When CaWO4 (I41/a) (+3% uniaxial strain parallel to [001]) is calculated with PBEsol, the theoretical band gap is 4.06 eV. We ran PBEsol on Ti7Mn2 (C2/m) (biaxially strained by -1.6% in the (001) plane) and found that its atomic volume is 14.6 Å3/atom. When Hf3FeCu (Fmmm) is calculated with SOGGA, the electronic density of states near the Fermi level (within about 0.2 eV) is 0.899 states/eV per atom. We ran MACE-MPA-0 (machine-learned potential) on Mg3HfTi2Ag6 (Cmmm) (+2% uniaxial strain along [100], other dimensions held) (remark: doubtful: it relaxed to a cell whose proportions differ from the given one's by over 8%) and found that its ΔE vs. the undeformed cell is 2.697 meV per atom and its uniaxial tensile stress (negative in compression) is 2.289 GPa. When CrCu2Pd (Fm-3m) is calculated with PET-OMat-S (machine-learned potential) (remark: not the ground state), the elastic stiffness constant C11 is 135.1 GPa, the elastic stiffness constant C12 is 147.0 GPa and the elastic stiffness constant C44 is 84.07 GPa. When Al2GaP2As (I4mm) is calculated with LAK, the electronic density of states near the Fermi level (within about 0.2 eV) is 0.361 states/eV per atom. We ran EV93 on MnFe8Pt2Pd (Amm2) (+4.5% [001]/[010] shear strain) (remark: not the ground state) and found that its net magnetization is 2.26 Bohr magnetons per atom. When MgMn3SeTe3 (Amm2) is calculated with MACE-MPA-0 (machine-learned potential) (remark: not the ground state), the atomic volume is 31.6 Å3/atom.